Simulation summary

- Co2NiPt [Cmcm]: DFT (r2SCAN) net moment 1.31 μB/atom
- Na8Sn4O11 [P1]: DFT (r2SCAN) net moment 0.00 μB/atom